DFT results

Formula & Symmetry & Case & Functional & Remark & Energy of substitution [eV] \\
\hline
Y2Pt2BiSb & R3m & Te substituting for Sb, 1 in 4 & PBEsol & doubtful: it includes the strain energy of another functional's geometry & 0.68 \\
Hf1 O8 Sn3 & P2/m & indium incorporated on the tin sublattice (InSn) (site 2 of 2), 1-in-6 replacement & LDA & doubtful: it includes the strain energy of another functional's geometry & 2.03 \\
ordered SnAs0.75P0.25 & Pm-3m & tellurium incorporated on the phosphorus sublattice (TeP), 1-in-4 replacement & MACE-MPA-0 (machine-learned potential) & - & -0.55 \\
Al2 As1 In1 N2 & I-4m2 & zinc incorporated on the indium sublattice (ZnIn), 1-in-5 replacement & PBE & doubtful: it includes the strain energy of another functional's geometry & -0.67 \\
Ru1 Ta1 & R-3m & niobium incorporated on the tantalum sublattice (NbTa), 1-in-16 replacement & PBEsol & - & 0.13 \\
Al1 B1 N2 & P3m1 & magnesium incorporated on the aluminum sublattice (MgAl), 1-in-9 replacement & r²SCAN & doubtful: it includes the strain energy of another functional's geometry & 3.83 \\
Nb2CSn MAX phase & P63/mmc & lead incorporated on the tin sublattice (PbSn), 1-in-8 replacement & SevenNet-0 (machine-learned potential) & - & 0.63 \\
ordered SnS0.5Se1.5 & P3m1 & antimony incorporated on the tin sublattice (SbSn) (next to 6 Se), 1-in-8 replacement & PBE+D3(BJ) & - & 0.72 \\
ordered WGe0.8Si1.2 & P1 & zinc incorporated on the germanium sublattice (ZnGe) (site 4 of 4), 1-in-8 replacement & PBEsol & - & 0.40 \\
Ag4 Sb2 Sr1 & R-3m & bismuth incorporated on the antimony sublattice (BiSb), 1-in-8 replacement & r²SCAN & - & 0.44 \\
PtS (platinum monosulfide) & P42/mmc & arsenic incorporated on the sulfur sublattice (AsS), doped at 1 in 16, biaxially strained by -1% in the (001) plane & PBEsol & - & 1.27 \\
Ir3 Ni2 Ru1 Si3 & P3m1 & silver incorporated on the iridium sublattice (AgIr) (next to 3 Ni, 1 Ru and 6 Si), 1-in-12 replacement & PBEsol & - & 1.58 \\